Task: estimate the PBEsol result for an isolated platinum adatom at an A step on Pt(111).
Answer: first-neighbour Pt distance at the step foot 2.59 angstrom, Bader net atomic charge at the bottom of the step -0.04 e and absolute Hirshfeld spin magnetic moment at the base of the step 0.00 μ_B